r2SCAN+rVV10 run on Ti5Se4 (110)/Nb5Se4 (110) finished: ideal work of separation = 1.68 J/m², shortest interatomic distance across the interface = 2.53 angstrom, contact potential difference (CPD) = -0.153 eV
r2SCAN+rVV10 run on MoxW1−xTe2 (x = 0.75)/MgAl2Se4 bilayer finished: areal binding energy = 14.0 meV/Å², interfacial distance = 3.78 angstrom, potential step due to the interface dipole = 0.0938 eV
r2SCAN+rVV10 with HSE06 band edges run on SnF3 (111)/rhombohedral MoS2 (0001) finished: valence band step from MoS2 to SnF3 = -1.15 eV, conduction band step from MoS2 to SnF3 = 1.41 eV
r2SCAN+rVV10 run on KErTe2 (0001)/hexagonal CdSe (0001)A finished: ideal work of separation = 0.603 J/m², shortest interatomic distance across the interface = 3.01 angstrom, interface dipole potential step ΔV = -3.24 eV
r2SCAN+rVV10 run on MoxW1−xTe2 (x = 0.75)/WSTe bilayer finished: areal binding energy = 17.6 meV/Å², interfacial distance = 3.96 angstrom, potential step due to the interface dipole = 0.0658 eV
an estimate of the branch point (r2SCAN) run on Mg2Ge2AsP3 [C2] finished: branch-point energy E_BP above the valence-band edge = 0.52 eV
r2SCAN+rVV10 with HSE06 band edges run on cubic GaN (100)/ScAlN2 (010) [wurtzite (10-10)] finished: valence band step from ScAlN2 to GaN = 0.751 eV, conduction band step from ScAlN2 to GaN = -0.455 eV
r2SCAN+rVV10 run on Fm-3m CaS(100) on Fm-3m MgSe(100) finished: ideal work of separation = 1.08 J/m², shortest interatomic distance across the interface = 2.71 angstrom, interface dipole potential step ΔV = -1.12 eV